DFT results

## Pb2YSbO6 (space group C2/c)
DFT-r2SCAN results
ε_elec from r2SCAN: 5.12

## palmierite-type Ba3(PO4)2
DFT-r2SCAN results
ε_elec from r2SCAN: 3.14

## Cu2SO4 (space group Fddd)
DFT-r2SCAN results
ε_elec from r2SCAN: 3.76

## Ca3InN3 (space group P63/m)
DFT-r2SCAN results
ε_elec from r2SCAN: 6.66

## Sr3ZnON2 (space group P4/mmm)
DFT-r2SCAN results
ε_elec from r2SCAN: 4.98

## Pb5ZrTi4O15 (space group Cmm2)
DFT-r2SCAN results
ε_elec from r2SCAN: 6.13

## Ag2InGaTe2Se2 (space group C2)
DFT-r2SCAN results
ε_elec from r2SCAN: 8.92

## PbAs2O6 (space group P-31m)
DFT-r2SCAN results
ε_elec from r2SCAN: 4.13

## chalcopyrite CuGaS2
DFT-r2SCAN results
ε_elec from r2SCAN: 7.28
experiment: electronic permittivity = 6.15 (298 K)

## MgSb2Te4 (space group R-3m)
DFT-r2SCAN results
ε_elec from r2SCAN: 19.94

## Ag2SbSe3 (space group C2/m)
DFT-r2SCAN results
ε_elec from r2SCAN: 14.47

## La3InTe6 (space group P21/m)
DFT-r2SCAN results
ε_elec from r2SCAN: 11.15